Computed values

Compound; Space group; Case; Theory; Remark; Result
BaHfSi3O9; #188; La atom occupying a Ba lattice site (LaBa), growth conditions giving the lowest defect formation energy; r2SCAN with HSE06 band edges; -; "formation energy with Fermi level at valence band top (charge +1) -3.34 eV; formation energy with Fermi level at valence band top (charge -1) 8.55 eV"
tetragonal Zn2TiO4; -; native Zn interstitial (Zn_i), growth conditions giving the lowest defect formation energy; r2SCAN with HSE06 band edges; further charges may be stable; formation energy with Fermi level at valence band top (charge +1) -0.27 eV
R-Nb2O5; -; native O interstitial (O_i), growth conditions giving the lowest defect formation energy; r2SCAN with HSE06 band edges; further charges may be stable; "formation energy with Fermi level at valence band top (charge +3) -1.21 eV; formation energy with Fermi level at valence band top (charge +2) -0.11 eV; formation energy with Fermi level at valence band top (charge +1) 0.97 eV; formation energy with Fermi level at valence band top (charge 0) 1.80 eV"
melilite-type Ba2MgGe2O7; -; Sb atom occupying a Ge lattice site (SbGe), growth conditions giving the lowest defect formation energy; r2SCAN with HSE06 band edges; -; "formation energy with Fermi level at valence band top (charge +1) -1.77 eV; formation energy with Fermi level at valence band top (charge 0) 1.68 eV; formation energy with Fermi level at valence band top (charge -1) 5.58 eV"
monoclinic Ba2TiO4; -; Al atom occupying a Ti lattice site (AlTi), growth conditions giving the lowest defect formation energy; r2SCAN with HSE06 band edges; further charges may be stable; "formation energy with Fermi level at valence band top (charge 0) 1.06 eV; formation energy with Fermi level at valence band top (charge -1) 2.35 eV"
Li2CN2; #139; vanadium atom occupying a Li lattice site, growth conditions giving the lowest defect formation energy; r2SCAN with HSE06 band edges; -; "formation energy with Fermi level at valence band top (charge +3) 0.34 eV; formation energy with Fermi level at valence band top (charge +2) -0.31 eV"
YVO4; #63; Nd atom occupying an Y lattice site (Nd_Y), growth conditions giving the lowest defect formation energy; r2SCAN with HSE06 band edges; further charges may be stable; formation energy with Fermi level at valence band top (charge 0) 0.83 eV
Ba2OSe; #31; Co atom occupying a Ba lattice site (CoBa), 2a site at x = 0, y = 0.07, z = 0, growth conditions giving the lowest defect formation energy; r2SCAN+rVV10 with HSE06 band edges; further charges may be stable; "formation energy with Fermi level at valence band top (charge +3) 1.32 eV; formation energy with Fermi level at valence band top (charge +2) 0.82 eV; formation energy with Fermi level at valence band top (charge +1) 0.91 eV; formation energy with Fermi level at valence band top (charge 0) 1.36 eV"
SnO; #31; Sb atom occupying a Sn lattice site (SbSn), growth conditions giving the lowest defect formation energy; r2SCAN+rVV10 with HSE06 band edges; further charges may be stable; formation energy with Fermi level at valence band top (charge +1) -0.17 eV
SrGa2Ge2O8; P21/c; Al on Ge's site, site 4e at 0.06 0.08 0.74, in the growth that favours it most; r2SCAN with HSE06 band edges; further charges may be stable; "formation energy with Fermi level at valence band top (charge 0) 1.90 eV; formation energy with Fermi level at valence band top (charge -1) 3.94 eV"
Sr2Bi2O7; #74; N atom occupying an O lattice site (NO), Wyckoff 4e, x = 0, y = 0.25, z = 0.85, equilibrated with the competing phases the compound would decompose into; r2SCAN with HSE06 band edges; -; formation energy with Fermi level at valence band top (charge +2) 1.03 eV
Sn3F8; P21/c; Cl on F's site, site 4e at 0.31 0.04 0.14, in the growth that favours it most; r2SCAN+rVV10 with HSE06 band edges; further charges may be stable; "formation energy with Fermi level at valence band top (charge +2) -1.57 eV; formation energy with Fermi level at valence band top (charge +1) -0.88 eV"
Sr4CaO5; #87; native Ca interstitial (Ca_i), growth conditions giving the lowest defect formation energy; r2SCAN with HSE06 band edges; further charges may be stable; formation energy with Fermi level at valence band top (charge +1) 2.05 eV
Ta2O3(TeO3)2; P21/c; W on Ta's site, site 4e at 0.37 0.0 0.6, in the growth that favours it most; r2SCAN with HSE06 band edges; further charges may be stable; "formation energy with Fermi level at valence band top (charge +1) -2.57 eV; formation energy with Fermi level at valence band top (charge 0) 1.17 eV; formation energy with Fermi level at valence band top (charge -1) 4.83 eV; formation energy with Fermi level at valence band top (charge -2) 8.74 eV; formation energy with Fermi level at valence band top (charge -3) 13.00 eV"
GaVO4; #12; Cl atom occupying an O lattice site (Cl_O), Wyckoff position 4i (0.14, 0, 1.0), at the chemical potential limit that most favours the defect; r2SCAN with HSE06 band edges; further charges may be stable; formation energy with Fermi level at valence band top (charge +1) -0.68 eV
Ba3NF3; #11; S atom occupying a F lattice site (SF), Wyckoff 2e, x = 0.65, y = 0.25, z = 0.61, equilibrated with the competing phases the compound would decompose into; r2SCAN with HSE06 band edges; further charges may be stable; "formation energy with Fermi level at valence band top (charge 0) 1.55 eV; formation energy with Fermi level at valence band top (charge -1) 2.29 eV"